Simulation summary

When Cd1 Mg1 Te2 (No. 156) is calculated with r2SCAN and r2SCAN+rVV10, the high-frequency dielectric constant is 6.02, the ε_ionic is 2.57, the refractive index is 2.45, the birefringence is 0.003, the normal-incidence reflectance below the band gap is 0.177 and the electronic polarizability is 20.3 Å³ per formula unit. We ran r²SCAN on Li2 O6 Te1 Zr1 (No. 146) and found that its highest polar longitudinal optical phonon frequency is 831 1/cm. We ran r2SCAN + spin-orbit coupling on holes in Bi3In5S12 (C2/m) and found that its Seebeck coefficient at 900 K and a carrier concentration of 1e+18 cm⁻³ is 725 uV/K, its Seebeck coefficient at 900 K and a carrier concentration of 1e+19 cm⁻³ is 534 uV/K, its Seebeck coefficient at 900 K and a carrier concentration of 1e+20 cm⁻³ is 336 uV/K and its Seebeck coefficient at 900 K and a carrier concentration of 1e+21 cm⁻³ is 146 uV/K. We ran r²SCAN on chalcopyrite BeSnAs2 and found that its static dielectric constant ε0 is 13.3.